DFT results

europium boride EuB6 (space group No. 221)
functional: PBE+D3
spin magnetic moment of Eu: 6.65 μB